First-principles data

AlTe [R3m], at 3 GPa / MACE-MPA-0+D3(BJ) (machine-learned potential) / volume 27.9 Å³ per atom
CdIr2Sn2 [P-3m1] / DFT-HSE06 / lowest optical phonon at the zone centre (negative if imaginary) 78.41 cm⁻¹
Al$_3$PdCa$_3$Ge$_2$ [P$\bar{6}$2m] / DFT-HSE06 / computed band gap 0.00 eV
Cu$_4$YMg [F$\bar{4}$3m] / DFT-r2SCAN / density of states within about 0.2 eV of the Fermi level 0.416 states/eV per atom
chalcopyrite-type ZnGeP$_2$ / PBEsol on HSE06 bands + spin-orbit coupling / electron mobility at 300 K (mean over directions) 383.7 cm²/(V s) / electron mobility at 300 K (in the basal plane) 330.3 cm²/(V s) / electron mobility at 300 K (along c) 490.5 cm²/(V s) / electron mobility at 300 K (in the strained plane, on average) 330.3 cm²/(V s) / electron mobility at 300 K (normal to the strained plane) 490.5 cm²/(V s) / hole mobility at 300 K (mean over directions) 449.3 cm²/(V s); vs measured: hole mobility 20 cm²/(V s) (chalcopyrite)
Be$_4$Se$_3$S [Amm2] / r2SCAN+D3(BJ) / static dielectric constant 7.2
Ga$_3$BN$_3$As [P3m1] / DFT-PBEsol / formation energy -0.17 eV per atom
Al$_6$Ga$_2$Mn [P$\bar{6}$2m] / DFT-PBEsol / formation energy -0.09 eV per atom
Ni$_2$LaMgP$_2$ [P$\bar{3}$m1] / DFT (LDA) / formation energy -0.97 eV per atom
TiZrHfTeSe$_5$ [P1] / r2SCAN+D3(BJ) (remark: without LO-TO splitting) / highest zone-center phonon 256 cm⁻¹
Mo$_4$W$_3$Ta [Pmmm], -0.75% biaxial strain in the (100) plane / PET-OMat-S (machine-learned potential) / lowest optical phonon at the zone centre (negative if imaginary) 99.28 cm⁻¹
SnMnMg [P4/nmm] / optPBE-vdW / formation energy -0.04 eV per atom
RuKCs$_2$H$_6$ [Fm$\bar{3}$m] / DFT-r2SCAN (remark: doubtful: the run may have ended in a false, metastable or unconverged electronic or spin state) / density of states within about 0.2 eV of the Fermi level 0.779 states/eV per atom / spin polarisation near the Fermi level -100 %
Na3AgBr3I [Pm-3m] / SG4 / shear modulus (Hill average) 11.13 GPa / Young's modulus (Hill average) 28.98 GPa / elastic constant C11 47.63 GPa / elastic constant C12 12.72 GPa / elastic constant C44 8.17 GPa / highest zone-centre vibration of the computed cell 201.4 cm⁻¹
Ru$_6$TiTa [P4/mmm] / r2SCAN+SOC / volume 14.3 Å³ per atom
C$_6$N$_4$ [P2$_1$/c], at 1.5 GPa / rVV10 / computed smallest direct gap 1.850 eV
InPdHf [P6$_3$/mmc] / WC (remark: doubtful: it includes the strain energy of another functional's geometry) / formation energy -0.55 eV per atom
Mn$_3$Si [P6$_3$/mmc], on the lattice of Mn3Ge / DFT (LDA) / density of states within about 0.2 eV of the Fermi level 1.176 states/eV per atom / spin polarisation near the Fermi level 30.56 % / largest spin moment on one atom 1.634 μB; vs measured: unstrained Mn3Si (D0_3, Fm-3m): ordered moment 0.19 μB (for Mn, 4.2 K, B/D sites)
NiHf$_4$Si [I422] / DFT-PBEsol / phonon-limited resistivity at 300 K 100.2 μΩ cm
Pb$_2$BeMgAs$_4$ [I$\bar{4}$] / DFT-HSE06 / computed band gap 0.36 eV
Ga5Al2P3Sb4 [R3m], at 3 GPa / DFT-r2SCAN / lowest optical phonon at the zone centre (negative if imaginary) 30.69 cm⁻¹
BiSrNa [F$\bar{4}$3m] / DFT-PBEsol / lowest optical phonon at the zone centre (negative if imaginary) 108.9 cm⁻¹ / birefringence (extraordinary less ordinary index) 0.000
Au5InGe [P4/mmm] / DFT-HSE06 / density of states within about 0.2 eV of the Fermi level 0.242 states/eV per atom
Sn$_2$NiCuPd [P3m1] / SevenNet-0 (machine-learned potential) / shear modulus (Hill average) 7.55 GPa / Young's modulus (Hill average) 22.16 GPa / elastic constant C11 126.4 GPa / elastic constant C12 116.6 GPa / elastic constant C13 91.14 GPa / elastic constant C33 161.2 GPa
AgSrSi$_3$ [Fmm2] / HISS / density of states within about 0.4 eV of the Fermi level 0.182 states/eV per atom
NiScAs [F$\bar{4}$3m], -0.5% biaxial strain in the (001) plane / PET-OMat-S (machine-learned potential) / volume 16.4 Å³ per atom
Bi$_4$SnS$_7$ [P$\bar{3}$m1], +1.2% uniaxial strain along [11-20] / rVV10 (remark: without LO-TO splitting) / highest zone-center phonon 246 cm⁻¹
SrBrCl [F$\bar{4}$3m] / DFT (LDA) / energy of mixing from SrCl2 and SrBr2 in the Fm-3m structure 17.44 meV/atom
MgBeHg2Te4 [I-42m] / DFT-PBEsol / computed smallest direct gap 0.649 eV
RaS$_2$ [C2/c], +0.8% biaxial strain in the (001) plane / DFT-r2SCAN / lowest optical phonon at the zone centre (negative if imaginary) 51.19 cm⁻¹
GaCuNb$_4$ [I422] / DFT-HSE06 / formation energy -0.10 eV per atom
Cu$_2$Ta$_3$ [I4/mmm] / DFT-PBEsol (remark: without LO-TO splitting) / highest zone-center phonon 204 cm⁻¹